Calculated properties

r²SCAN run on interstitial H near the interface of amorphous Al2O3 on β-Ga2O3(-201), 4.0 Å into the β-Ga2O3 from interface 2, bonded to 1 O at charge +1, bonded to 2 Ga at charge -1 (remark: one site in one model; shallow levels aren't counted) finished: stable charge across the gap of β-Ga2O3 = 1 e